{"formula": "2H-AlN", "case": "Hf–Y defect pair (HfAl–YAl), charge 0, spin 1/2, about C1 symmetry, nucleus: N with 2 Al at 1.82 to 1.84 Å, 1 Hf at 2.02 Å and 1 Y at 2.19 Å, 2.02 Å from the atom with the most spin", "xc": "DD-PBE0 on HSE06 geometries", "isotropic ¹⁴N hyperfine coupling a [MHz]": 1.40, "axial ¹⁴N hyperfine coupling b (A∥ = a + 2b) [MHz]": 1.89, "quadrupole coupling eQVzz/h of ¹⁴N [MHz]": 0.98, "net spin on the atom (in its Voronoi cell) [electrons]": 0.056}
{"formula": "h-BN", "case": "Be–Be defect pair (BeB–BeB), at the measured lattice, charge +1, spin 3/2, about C1 symmetry, nucleus: N with 2 B at 1.46 Å and 1 Be at 1.67 Å, 2.55 Å from the atom with the most spin", "xc": "r²SCAN on HSE06 geometries", "remark": "in a test radical the isotropic part was over 25% off the all-electron value", "isotropic ¹⁴N hyperfine coupling a [MHz]": 13.9, "axial ¹⁴N hyperfine coupling b (A∥ = a + 2b) [MHz]": 8.67}
{"formula": "wurtzite GaN", "case": "Fe–O defect pair (FeGa–ON), charge +1, spin 5/2, about Cs symmetry, nucleus: N with 1 Fe at 1.94 Å and 3 Ga at 1.95 to 1.96 Å, 1.94 Å from the atom with the most spin, mean of 2 alike", "xc": "DD-PBE0 on HSE06 geometries", "isotropic ¹⁴N hyperfine coupling a [MHz]": 4.49, "axial ¹⁴N hyperfine coupling b (A∥ = a + 2b) [MHz]": 1.06, "quadrupole coupling eQVzz/h of ¹⁴N [MHz]": -0.63, "net spin on the atom (in its Voronoi cell) [electrons]": 0.196}
{"formula": "sinoite (Si2N2O)", "case": "Co-for-Si substitution (CoSi), charge +1, spin 3, about C1 symmetry, nucleus: N with 2 Si at 1.75 to 1.76 Å and 1 Co at 1.90 Å, 1.9 Å from the atom with the most spin", "xc": "DD-PBE0 on HSE06 geometries", "isotropic ¹⁴N hyperfine coupling a [MHz]": 10.1, "axial ¹⁴N hyperfine coupling b (A∥ = a + 2b) [MHz]": 5.26, "quadrupole coupling eQVzz/h of ¹⁴N [MHz]": 4.00, "net spin on the atom (in its Voronoi cell) [electrons]": 0.842}
{"formula": "β-Si3N4", "case": "Ag-for-Si substitution (AgSi), charge +1, spin 2, about Cs symmetry, nucleus: N with 2 Si at 1.69 to 1.71 Å and 1 Ag at 2.02 Å, 3.35 Å from the atom with the most spin, mean of 2 alike", "xc": "DD-PBE0 on HSE06 geometries", "remark": "the ground state is unsure", "isotropic ¹⁴N hyperfine coupling a [MHz]": 6.15, "axial ¹⁴N hyperfine coupling b (A∥ = a + 2b) [MHz]": 5.68, "quadrupole coupling eQVzz/h of ¹⁴N [MHz]": 3.13, "net spin on the atom (in its Voronoi cell) [electrons]": 0.571}